When ZnHg₂S₂Se [C2] is calculated with DFT (PBEsol), the shear modulus (Hill average) is 17.34 GPa, the Young's modulus (Hill average) is 44.48 GPa, the Poisson's ratio (Hill average) is 0.282, the longitudinal speed of sound in a polycrystal is 2.745 km/s and the transverse speed of sound in a polycrystal is 1.512 km/s.
When La₄InSnGe₄ [P4/m] is calculated with PET-OMat-S (machine-learned potential), the shear modulus (Hill average) is 26.50 GPa, the Young's modulus (Hill average) is 68.86 GPa, the elastic constant C11 is 72.87 GPa, the elastic constant C12 is 42.68 GPa, the elastic constant C13 is 47.41 GPa and the elastic constant C33 is 103.4 GPa.
When InSn₂ [I4/mmm] is calculated with MACE-MPA-0 (machine-learned potential) (remark: doubtful: it relaxed to a cell whose proportions differ from the given one's by over 8%), the shear modulus (Hill average) is 5.76 GPa, the Young's modulus (Hill average) is 16.47 GPa, the elastic constant C11 is 53.27 GPa, the elastic constant C12 is 26.86 GPa, the elastic constant C13 is 37.64 GPa and the elastic constant C33 is 41.37 GPa.
When Ga₃Al₂N₄As [Cm] is calculated with SevenNet-0 (machine-learned potential), the shear modulus (Hill average) is 51.34 GPa, the Young's modulus (Hill average) is 135.0 GPa, the Poisson's ratio (Hill average) is 0.315, the Vickers hardness (empirical estimate) is 7.753 GPa, the longitudinal speed of sound in a polycrystal is 6.196 km/s and the transverse speed of sound in a polycrystal is 3.222 km/s.
When FePt6Pd [I4/mmm] is calculated with EAM (force field), the shear modulus (Hill average) is 75.58 GPa, the Young's modulus (Hill average) is 208.4 GPa, the highest zone-centre vibration of the computed cell is 199.8 cm⁻¹, the Poisson's ratio (Hill average) is 0.379, the longitudinal speed of sound in a polycrystal is 4.492 km/s and the transverse speed of sound in a polycrystal is 1.984 km/s.
We ran MACE-MPA-0 (machine-learned potential) on Mn₄FePtPd₄ [P4mm] (on the lattice of Mn4FePtNi4) and found that its shear modulus (Hill average) is 57.37 GPa, its Young's modulus (Hill average) is 155.1 GPa, its elastic constant C11 is 248.9 GPa, its elastic constant C12 is 169.2 GPa, its elastic constant C13 is 255.6 GPa and its elastic constant C33 is 323.2 GPa.
When Ba₇Y₃O₂ [Cmmm] (on the lattice of Ba7In3O2) is calculated with SevenNet-l3i5 (machine-learned potential), the shear modulus (Hill average) is 7.01 GPa, the Young's modulus (Hill average) is 19.33 GPa, the Poisson's ratio (Hill average) is 0.379, the longitudinal speed of sound in a polycrystal is 2.667 km/s, the transverse speed of sound in a polycrystal is 1.179 km/s and the elastic Debye temperature is 121.6 K.
When HfTa₂CrC₄ [C2/m] is calculated with MACE-MPA-0 (machine-learned potential), the shear modulus (Hill average) is 186.3 GPa, the Young's modulus (Hill average) is 460.8 GPa, the Poisson's ratio (Hill average) is 0.236, the longitudinal speed of sound in a polycrystal is 6.643 km/s, the transverse speed of sound in a polycrystal is 3.904 km/s and the elastic Debye temperature is 581.5 K.
We ran MACE-MPA-0 (machine-learned potential) on Mg₂HgO₃ [P2/m] and found that its shear modulus (Hill average) is 39.71 GPa, its Young's modulus (Hill average) is 107.9 GPa, its Poisson's ratio (Hill average) is 0.358, its longitudinal speed of sound in a polycrystal is 5.041 km/s, its transverse speed of sound in a polycrystal is 2.371 km/s and its elastic Debye temperature is 350.5 K.
We ran PET-OMat-S (machine-learned potential) on Ba₄Zn₆TlSiSn₈ [I4̄2m] and found that its shear modulus (Hill average) is 15.13 GPa, its Young's modulus (Hill average) is 40.34 GPa, its elastic constant C11 is 60.94 GPa, its elastic constant C12 is 29.98 GPa, its elastic constant C13 is 30.06 GPa and its elastic constant C33 is 60.10 GPa.
When TiRu2Ni [P4/mmm] is calculated with MACE-MPA-0 (machine-learned potential), the shear modulus (Hill average) is 74.32 GPa, the Young's modulus (Hill average) is 198.2 GPa, the elastic constant C11 is 301.6 GPa, the elastic constant C12 is 169.4 GPa, the elastic constant C13 is 180.9 GPa and the elastic constant C33 is 192.6 GPa.
When LuBiO₃ [R3c] is calculated with r2SCAN meta-GGA, the shear modulus (Hill average) is 31.11 GPa, the Young's modulus (Hill average) is 79.36 GPa, the elastic constant C11 is 131.9 GPa, the elastic constant C12 is 63.35 GPa, the elastic constant C13 is 19.92 GPa and the elastic constant C33 is 87.27 GPa.
When AsOF [P2₁] (started as P21) is calculated with SevenNet-0+D3(BJ) (machine-learned potential), the shear modulus (Hill average) is 8.67 GPa, the Young's modulus (Hill average) is 21.23 GPa and the Poisson's ratio (Hill average) is 0.224.
When CoPd2CuSn4 [P3m1] is calculated with PET-OMat-S (machine-learned potential), the shear modulus (Hill average) is 28.41 GPa, the Young's modulus (Hill average) is 77.73 GPa, the elastic constant C11 is 119.7 GPa, the elastic constant C12 is 90.95 GPa, the elastic constant C13 is 79.27 GPa and the elastic constant C33 is 145.2 GPa.
We ran r2SCAN meta-GGA on Ca3SO6 [R-3] and found that its shear modulus (Hill average) is 54.94 GPa, its Young's modulus (Hill average) is 145.9 GPa, its elastic constant C11 is 238.4 GPa, its elastic constant C12 is 96.15 GPa and its elastic constant C13 is 88.65 GPa.
We ran Stillinger-Weber (force field) on Cd₂Zn₂Hg₂S₃Se₃ [P1] (P1 order with 75% unlike pairs) and found that its shear modulus (Hill average) is 29.20 GPa, its Young's modulus (Hill average) is 76.09 GPa, its highest zone-centre vibration of the computed cell is 417.2 cm⁻¹, its energy relative to the Cm order is -5.314 meV/atom, its Poisson's ratio (Hill average) is 0.303 and its longitudinal speed of sound in a polycrystal is 4.107 km/s.
We ran PET-OMat-S (machine-learned potential) on Cd₃MnS₃Se [P4/mmm] (remark: not the ground state) and found that its shear modulus (Hill average) is 33.84 GPa, its Young's modulus (Hill average) is 87.65 GPa, its elastic constant C11 is 118.7 GPa, its elastic constant C12 is 47.92 GPa, its elastic constant C13 is 46.67 GPa and its elastic constant C33 is 121.3 GPa.
When CaNiO [P42/mmc] is calculated with DFT-LDA, the shear modulus (Hill average) is 55.32 GPa, the Young's modulus (Hill average) is 143.4 GPa, the elastic constant C11 is 317.1 GPa, the elastic constant C12 is 69.63 GPa, the elastic constant C13 is 55.04 GPa and the elastic constant C33 is 140.8 GPa.
We ran SevenNet-0 (machine-learned potential) on Fe6GaIn [P4/mmm] and found that its shear modulus (Hill average) is 56.56 GPa, its Young's modulus (Hill average) is 153.2 GPa, its elastic constant C11 is 218.9 GPa, its elastic constant C12 is 149.9 GPa, its elastic constant C13 is 154.9 GPa and its elastic constant C33 is 222.1 GPa.
We ran DFT (PBEsol) on VTaS₄ [P1̄] and found that its shear modulus (Hill average) is 61.89 GPa, its Young's modulus (Hill average) is 149.2 GPa, its highest zone-centre vibration of the computed cell is 446.8 cm⁻¹, its energy relative to the P2/c order is 2.879 meV/atom, its Poisson's ratio (Hill average) is 0.205 and its longitudinal speed of sound in a polycrystal is 5.404 km/s.
When ordered AgCl₀.₅I₀.₂₅Br₀.₂₅ [Aem2] is calculated with GFN1-xTB (tight binding), the shear modulus (Hill average) is 6.21 GPa, the Young's modulus (Hill average) is 17.69 GPa, the highest zone-centre vibration of the computed cell is 211.0 cm⁻¹, the energy relative to the I-4 order is 3.573 meV/atom, the Poisson's ratio (Hill average) is 0.424 and the longitudinal speed of sound in a polycrystal is 3.131 km/s.
We ran MEAM (force field) on Ni2Fe2Co3 [R3m] and found that its shear modulus (Hill average) is 82.56 GPa, its Young's modulus (Hill average) is 218.3 GPa, its elastic constant C11 is 315.2 GPa, its elastic constant C12 is 140.1 GPa, its elastic constant C13 is 145.0 GPa and its elastic constant C33 is 352.5 GPa.
When EuPt₄Ag [F4̄3m] is calculated with PET-OMat-S (machine-learned potential) (remark: not the ground state), the shear modulus (Hill average) is 50.75 GPa, the Young's modulus (Hill average) is 136.2 GPa, the elastic constant C11 is 196.0 GPa, the elastic constant C12 is 116.5 GPa, the elastic constant C44 is 59.75 GPa and the Poisson's ratio (Hill average) is 0.341.
We ran DFT-LDA on MnSiAl₂ [I4/mmm] (remark: doubtful) and found that its shear modulus (Hill average) is 58.88 GPa, its Young's modulus (Hill average) is 150.9 GPa, its elastic constant C11 is 184.1 GPa, its elastic constant C12 is 120.6 GPa, its elastic constant C13 is 45.06 GPa and its elastic constant C33 is 245.4 GPa.
When ordered Ta₀.₅Nb₀.₅N [Pc] is calculated with PET-MAD-S 1.6 (machine-learned potential), the shear modulus (Hill average) is 222.8 GPa, the Young's modulus (Hill average) is 526.4 GPa, the Poisson's ratio (Hill average) is 0.181, the longitudinal speed of sound in a polycrystal is 7.038 km/s, the transverse speed of sound in a polycrystal is 4.390 km/s and the elastic Debye temperature is 650.7 K.
When Pd₅Si₃ [Cmmm] is calculated with PET-OMat-S (machine-learned potential), the shear modulus (Hill average) is 28.90 GPa, the Young's modulus (Hill average) is 81.18 GPa, the Poisson's ratio (Hill average) is 0.405, the longitudinal speed of sound in a polycrystal is 4.519 km/s, the transverse speed of sound in a polycrystal is 1.810 km/s and the elastic Debye temperature is 250.3 K.
When BiGaCl₆ [R3̄] is calculated with DFT (PBEsol), the shear modulus (Hill average) is 17.42 GPa, the Young's modulus (Hill average) is 43.06 GPa, the elastic constant C11 is 46.08 GPa, the elastic constant C12 is 8.92 GPa and the elastic constant C13 is 21.08 GPa.
We ran DFT (PBEsol) on SrCuSF [P4/nmm] and found that its shear modulus (Hill average) is 38.33 GPa, its Young's modulus (Hill average) is 98.61 GPa, its elastic constant C11 is 146.4 GPa, its elastic constant C12 is 36.39 GPa and its elastic constant C13 is 55.69 GPa.
When FeCo₃Ni₃ [Cm] is calculated with MACE-MPA-0 (machine-learned potential), the shear modulus (Hill average) is 96.94 GPa, the Young's modulus (Hill average) is 249.8 GPa, the Poisson's ratio (Hill average) is 0.288, the longitudinal speed of sound in a polycrystal is 6.101 km/s, the transverse speed of sound in a polycrystal is 3.328 km/s and the elastic Debye temperature is 495.7 K.
We ran EAM (force field) on Ta₅W₄Al [P4/mmm] and found that its shear modulus (Hill average) is 83.26 GPa, its Young's modulus (Hill average) is 219.6 GPa, its elastic constant C11 is 293.1 GPa, its elastic constant C12 is 159.2 GPa, its elastic constant C13 is 161.2 GPa and its elastic constant C33 is 272.6 GPa.
When TiNi₂Pt [P4/mmm] is calculated with PET-OMat-S (machine-learned potential), the shear modulus (Hill average) is 104.7 GPa, the Young's modulus (Hill average) is 270.1 GPa, the elastic constant C11 is 316.9 GPa, the elastic constant C12 is 175.3 GPa, the elastic constant C13 is 161.8 GPa and the elastic constant C33 is 303.1 GPa.
When EuAgTeF [P4/nmm] is calculated with SevenNet-l3i5 (machine-learned potential), the shear modulus (Hill average) is 17.42 GPa, the Young's modulus (Hill average) is 46.21 GPa, the elastic constant C11 is 78.32 GPa, the elastic constant C12 is 31.40 GPa, the elastic constant C13 is 33.81 GPa and the elastic constant C33 is 51.77 GPa.